DFT results

We ran DFT (PBEsol) on InAl4AsSb3P in Cm and found that its cell volume per atom is 27.0 Å³ per atom. We ran SevenNet-l3i5 (machine-learned potential) on orthorhombic CuIn2Ni5 in Amm2 and found that its cell volume per atom is 13.2 Å³ per atom. We ran PET-OMat-S (machine-learned potential) on orthorhombic Ag3Ir4 in Fmmm and found that its cell volume per atom is 15.9 Å³ per atom. We ran rVV10 on monoclinic LiH4AsCO3 in P21/c and found that its cell volume per atom is 10.6 Å³ per atom. When MgSc5Cu6 in Immm is calculated with DFT (PBEsol), the cell volume per atom is 16.3 Å³ per atom. When Ta8Co in I4/mmm is calculated with PET-OMat-S (machine-learned potential), the cell volume per atom is 17.4 Å³ per atom. We ran DFT (PBEsol) on K2MnCl4Br2 in I4/mmm and found that its cell volume per atom is 26.1 Å³ per atom. When monoclinic Ag3Cd2CuS4Si2Te4 in C2 is calculated with PET-OMAD-S+D3(BJ) (machine-learned potential), the cell volume per atom is 24.0 Å³ per atom. When monoclinic Nb2NiS4Se2 in C2/m is calculated with rVV10, the cell volume per atom is 20.4 Å³ per atom. We ran r2SCAN meta-GGA on VMo in Pmmn and found that its cell volume per atom is 14.4 Å³ per atom. When TiMo2S6 in Cm is calculated with r²SCAN+rVV10, the cell volume per atom is 18.3 Å³ per atom. When monoclinic Ag2Al3Ca2Ga3 in C2 is calculated with r2SCAN meta-GGA, the cell volume per atom is 19.9 Å³ per atom.